crystal, symmetry, system, theory, remark, result
cotunnite-type PbBr2, -, -, DFT (r2SCAN), -, distance from lead to the furthest atom in its first coordination sphere 3.376 Å
Hf2PbSrO6, Imm2, +1% strain applied along the [001] axis, DFT (r2SCAN), -, distance from lead to the furthest atom in its first coordination sphere 2.720 Å; mean strain normal to the load axis -0.294 %
Lu4PbBaO8, Amm2, -, DFT (r2SCAN), -, distance from lead to the furthest atom in its first coordination sphere 2.399 Å
PbCO2Cl, C2/m, +2% biaxial strain in the (010) plane, DFT (r2SCAN), doubtful: two programs disagree under PBEsol, distance from lead to the furthest atom in its first coordination sphere 2.812 Å
Pb3BaS4, Cmmm, -0.8% strain applied along the [010] axis, DFT (r2SCAN), -, distance from lead to the furthest atom in its first coordination sphere 3.050 Å; mean strain normal to the load axis 0.100 %